DFT results

Compound & Symmetry & Case & Method & Result \\
\hline
CaIn$_{2}$Sn & No. 123 & wavelength: 532, thickness: 10 & PBEsol, from the optical spectrum & Drude plasma frequency 7.62 eV \\
LuI2Br & P-1 & - & r2SCAN+rVV10 & crystallographic density D$_{x}$ 5.52 g/cc; energy relative to competing phases 5 meV atom⁻¹; atomisation energy per atom 3.95 eV/atom \\
Tl$_{2}$GeF$_{6}$ & No. 225 & - & r²SCAN & Fröhlich polaron coupling constant α$_{e}$ of conduction-band electrons 6.20; Fröhlich hole–LO-phonon coupling constant α 11.85; mean longitudinal optical phonon energy ħω_LO 23 meV; high-frequency dielectric constant ε$_{∞}$ used in the polaron model 2.61; zero-frequency permittivity ε(0) used in polaron modelling 13.8 \\
ZnFe$_{4}$B$_{4}$ & P$\bar{4}$m2, No. 115 & - & r²SCAN & ΔH$_{f}$ -0.2 eV/atom \\
Tl$_{4}$MgTe$_{3}$ & No. 140 & - & r2SCAN+rVV10 & ΔH$_{f}$ -0.5 eV/atom \\
MoAs$_{2}$Te$_{2}$ & No. 156 & - & r2SCAN+D4 & electron DOS mass 2.38 m_0; minimum interband spacing to the next-higher band over near-edge electron states 0.49 eV; m*$_{e}$ along the lightest axis 0.59 m_0; electron effective mass in the heaviest direction 15.94 m_0; CB to CB+1 separation ΔE at the CBM k-point 0.69 eV; valence-band DOS effective mass 1.92 m_0 \\
RbLiCrO$_{4}$ & No. 159 & - & HSE06 & calculated bandgap 4.4 eV \\
Cu2SeS & P-6m2 & - & r²SCAN & width of the transparency window above the lowest plasmon 0.13 eV; hyperbolic bandwidth 0.37 eV; chroma in the L*a*b* color space 12; L* colour parameter 59; red–green coordinate a* -9; b* component in CIE L*a*b* color space 8 \\